Q: What does r²SCAN+U give for the sodium vanadium fluoride NaV₂F₆ [P4₂nm]?
A: The average volume per atom is 12.3 A^3/atom.